Simulation summary

Compound & Space group & Case & Method & Remark & Result \\
\hline
CoMn$_{2}$Ni & P4/mmm & - & LDA & not the ground state; doubtful & lowest zone-center optical phonon frequency (negative if imaginary) 79.02 cm^-1 \\
NbFePt$_{2}$ & P4/mmm & - & PBEsol+DMFT & - & max. long-lived d moment (PM state) 1.186 Bohr magnetons; max. instantaneous d moment 2.125 Bohr magnetons; m*/m$_{band}$ 2.321 \\
Zn2HgSe2Te & Cm & - & PBEsol & doubtful: it relaxed to a cell whose proportions differ from the given one's by over 8% & formation enthalpy -0.40 eV per atom \\
NaYSe2 & P-3m1 & on the lattice of NaInSe2 & TASK & - & computed bandgap energy 2.80 eV \\
LaGa$_{2}$ & I4$_{1}$/amd & - & PBEsol & - & intrinsic resistivity at 300 K 89.3 μΩ·cm \\
Nb2MoZn & P4/mmm & - & r²SCAN & - & computed bandgap energy 0.00 eV \\
Ca$_{2}$Al$_{3}$SnGe$_{4}$ & Cm & - & r²SCAN & - & average distance between Al and its 4 nearest neighbours 2.588 Å; average distance between Sn and its 4 nearest neighbours 2.698 Å \\
Ta$_{3}$TiC$_{4}$ & Pmmm & - & PBEsol+DMFT & - & max. long-lived d moment (PM state) 0.026 Bohr magnetons; max. instantaneous d moment 1.512 Bohr magnetons; m*/m$_{band}$ 1.024 \\